Calculated properties

In3Ga3P2Sb4 (C222, No. 21)
functional: MACE-MPA-0+D3(BJ) (machine-learned potential)
formation energy from the elements: -0.11 eV atom⁻¹

Sb6S4Te5 (C2/m, No. 12)
functional: r²SCAN+D3(BJ)
formation energy from the elements: -0.17 eV atom⁻¹